## CrSbSe (P2_13, no. 198), V_Sb (q = 0), periodic cell with 24 atoms
LDA results
net magnetic moment of the simulation cell (spin only): 25 μB
largest single-site spin moment (m_max): 3.708 μB

## MgCd3Te4 (P-43m), Cu substituting for Cd, 1 in 12
r²SCAN results
remark: doubtful
net magnetic moment of the simulation cell (spin only): 0.998 μB
largest single-site spin moment (m_max): 0.202 μB

## PtHfS2Se2 (P3m1, no. 156), As_Se (next to 3 Pt), on 1 of 8 sublattice sites
optB88-vdW results
remark: doubtful: the moment doesn't fit the electron count, so bands are partly filled on this k-mesh
net magnetic moment of the simulation cell (spin only): 0.805 μB
largest single-site spin moment (m_max): 0.123 μB

## Sn2PtFeNb2 (I-42d, no. 122), V_Nb (q = 0), periodic cell with 24 atoms
MS1 results
net magnetic moment of the simulation cell (spin only): 5 μB
largest single-site spin moment (m_max): 1.814 μB

## TiCrAgS4 (I2_12_12_1, no. 24), Ta_Ti, on 1 of 4 sublattice sites
PBEsol results
remark: doubtful: the moment doesn't fit the electron count, so bands are partly filled on this k-mesh
net magnetic moment of the simulation cell (spin only): 11.44 μB
largest single-site spin moment (m_max): 2.671 μB

## mercury indium sulfide (I4_1/amd, no. 141), V_In (q = 0), periodic cell with 28 atoms
PBEsol results
remark: doubtful: the moment doesn't fit the electron count, so bands are partly filled on this k-mesh
net magnetic moment of the simulation cell (spin only): 0.584 μB
largest single-site spin moment (m_max): 0.092 μB

## Sr2AgO2Br (R-3m), Hg substituting for Ag, 1 in 4
mBEEF results
net magnetic moment of the simulation cell (spin only): 0.999 μB
largest single-site spin moment (m_max): 0.272 μB

## titanium dioxide (P3_121, no. 152), Cl_O, on 1 of 18 sublattice sites
PBEsol results
net magnetic moment of the simulation cell (spin only): 0.926 μB
largest single-site spin moment (m_max): 0.181 μB

## Sn2Na3F6Cl (R-3c, no. 167), Ca_Na (site 2 of 2), on 1 of 6 sublattice sites
r2SCAN+rVV10 results
remark: doubtful: the cells may be in different spin or electronic states, so their differences needn't come from the stated change
net magnetic moment of the simulation cell (spin only): 0.500 μB
largest single-site spin moment (m_max): 0.060 μB

## wurtzite-stannite copper cadmium germanium sulfide (Pmn2_1, no. 31), Bi_Cd, on 1 of 4 sublattice sites
r²SCAN results
net magnetic moment of the simulation cell (spin only): 1 μB
largest single-site spin moment (m_max): 0.295 μB

## Y2MgO4 (Imma, no. 74), Sr_Y (6-fold site), on 1 of 8 sublattice sites
SOGGA11 results
net magnetic moment of the simulation cell (spin only): 0.979 μB
largest single-site spin moment (m_max): 0.125 μB

## RbO3I (R3m, no. 160), Ba_Rb, 14.3% Ba-doped
PBE0 results
remark: doubtful
net magnetic moment of the simulation cell (spin only): 0.500 μB
largest single-site spin moment (m_max): 0.063 μB

## bismuth niobate (P-1, no. 2), Ru_Nb (site 1 of 2), on 1 of 4 sublattice sites
PBEsol results
net magnetic moment of the simulation cell (spin only): 3 μB
largest single-site spin moment (m_max): 1.446 μB

## Al4Cs4AsTe7 (P1, no. 1), distant dopant pair
r²SCAN results
net magnetic moment of the simulation cell (spin only): 2 μB
largest single-site spin moment (m_max): 0.403 μB
pair association energy (negative favors association): -0.034 eV

## NiCoCuO4 (Imma, no. 74), Cl_O (next to 1 Co, 1 Cu and 2 Ni), on 1 of 16 sublattice sites
TASK results
remark: doubtful: the moment doesn't fit the electron count, so bands are partly filled on this k-mesh
net magnetic moment of the simulation cell (spin only): 18.51 μB
largest single-site spin moment (m_max): 3.088 μB

## LaPSe (Pnma), neutral P vacancy, 24-atom cell
LDA results
remark: doubtful: the moment doesn't fit the electron count, so bands are partly filled on this k-mesh
net magnetic moment of the simulation cell (spin only): 0.868 μB
largest single-site spin moment (m_max): 0.088 μB

## ordered Mg0.4Cd0.6Se0.4Te0.6 (Imm2, no. 44), V_Cd (q = 0) (site 1 of 3), periodic cell with 30 atoms
MS1 results
remark: doubtful: the moment doesn't fit the electron count, so bands are partly filled on this k-mesh
net magnetic moment of the simulation cell (spin only): 1.447 μB
largest single-site spin moment (m_max): 0.236 μB

## Mg2MnO3 (C2/m), Li substituting for Mg, 1 in 8
AM05 results
net magnetic moment of the simulation cell (spin only): 0.990 μB
largest single-site spin moment (m_max): 4.405 μB

## In5AlP2As4 (P3m1), neutral P vacancy (next to 4 In), 48-atom cell
r²SCAN results
remark: doubtful: the moment doesn't fit the electron count, so bands are partly filled on this k-mesh
net magnetic moment of the simulation cell (spin only): 0.556 μB
largest single-site spin moment (m_max): 0.040 μB

## NiSc4CaO8 (R3m, no. 160), V_Ca (q = 0), periodic cell with 56 atoms
r2SCAN+rVV10 results
net magnetic moment of the simulation cell (spin only): 6 μB
largest single-site spin moment (m_max): 1.651 μB

## GeO (Pca21), H substituting for O, 1 in 16
r2SCAN+rVV10 results
net magnetic moment of the simulation cell (spin only): 1 μB
largest single-site spin moment (m_max): 0.119 μB

## B3 zinc oxide, As_O, on 1 of 16 sublattice sites
PBEsol results
net magnetic moment of the simulation cell (spin only): 1 μB
largest single-site spin moment (m_max): 0.237 μB

## IrLiF6 (R-3, no. 148), Ca_Li, on 1 of 4 sublattice sites
r2SCAN+D3(BJ) results
net magnetic moment of the simulation cell (spin only): 7 μB
largest single-site spin moment (m_max): 1.008 μB

## pyrochlore calcium pyroniobate, Ag_Ca, on 1 of 8 sublattice sites
r2SCAN+D3(BJ)-ATM results
net magnetic moment of the simulation cell (spin only): 1 μB
largest single-site spin moment (m_max): 0.400 μB